Calculations on indium fluoride (R-3c) with GGA-PBE yield a mean electronic relative permittivity of 2.257, a long-wavelength refractive index (mean over directions) of 1.502 and a birefringence (extraordinary less ordinary index) of 0.010. As measured, it has a refractive index of 1.453 (at 589 nm, only one index listed).

With revPBE, we obtain for the (001) surface of B20 AlPt (P213) (9.7 Å film) (remark: doubtful: it includes the strain energy of another functional's geometry) a surface energy of 1.4 J/m².

With GGA-PBE, we obtain for AgZn2InSe4 (P1) a lattice constant a of 4.168 Å, a lattice constant b of 7.270 Å and a lattice constant c of 7.314 Å.

Calculations on the (11-20) surface of Al2NP (P3m1) (8.7 Å film) with GGA-PBEsol yield an ionization potential of 5.1 eV.

Calculations on the point defect Ti_Nb in HfNbCN (R3m) (1 in 7) with GGA-PBEsol (remark: doubtful: it includes the strain energy of another functional's geometry) yield a substitution energy of -0.9 eV.

With GGA-PBE, we obtain for a neutral Nb-on-Li antisite in ferroelectric LiNbO3 (R3c) (40-atom cell) a net spin moment of the cell of 2 μB.

With GGA-PBE, we obtain for the point defect As_S (site 2 of 3) in ordered SnS1.75Se0.25 (R3m) (14.3% As) a lattice constant a of 7.457 Å, a lattice constant c of 18.70 Å, a mean distance from the doped site to its 3 nearest neighbours of 2.744 Å and a change in volume per atom of 0.762 %.

Calculations on the point defect Ca_Y in EuY2Se4 (I-42d) (1 in 8) with GGA-PBE yield a net spin moment of the cell of 27 μB and a largest spin moment on one atom of 6.650 μB.

With GGA-PBE, we obtain for the point defect Ge_Si in CaPd2Si2 (I4/mmm) (1 in 10) (remark: doubtful: it includes the strain energy of another functional's geometry) a substitution energy of 0.3 eV.

With PET-OMAD-S (machine-learned potential), we obtain for the (11-20) surface of Si2CGe (R3m) (6.7 Å film) (remark: doubtful: the cells may differ in a second way, such as a distortion that only some of them made, so their differences needn't come from the stated change) a surface energy of 0.7 J/m².

With GGA-PBEsol, we obtain for the neutral point defect Ti_Hf in ordered Hf0.5Ti0.5O2 (I-4m2) (under -1.6% of biaxial strain in the (001) plane, 30-atom cell) a calculated widest gap near the Fermi level of 2.396 eV and a calculated gap between filled and empty levels of 2.396 eV. As measured, Hf0.5Ti0.5O2 (orthorhombic, Pbcn) has an optical gap of 3.42 eV (nanostructure, nanocrystalline sputtered film, allowed indirect transition, optical transmission).

Calculations on Ta substituting for Nb in NbCo2 (Fd-3m) (1 in 8) with GGA-PBEsol yield a lattice constant a of 6.638 Å, a mean distance from the doped site to its 16 nearest neighbours of 2.781 Å and a change in volume per atom of -0.011 %.

With r²SCAN+rVV10, we obtain for the (010) surface of cobalt diphosphide (P2_1/c) (8.3 Å film) a work function of 5.3 eV.

With r²SCAN, we obtain for the neutral point defect v_O in Y2BiO2 (I4/mmm) (25-atom cell) a mean outward shift of the defect site's first shell of neighbours of 0.106 Å and a largest shift of a host atom of 0.111 Å.

With rev-vdW-DF2, we obtain for an isolated sheet of ordered SnS0.5Se0.5 (Amm2) (2 layers) a cleavage energy of 0.5 J/m².

With HSE, we obtain for the point defect Se_S (next to 1 Mo and 2 W) in a sheet of ordered W0.5Mo0.5S2 (1 in 24) a calculated widest gap near the Fermi level of 2.404 eV and a calculated gap between filled and empty levels of 2.404 eV.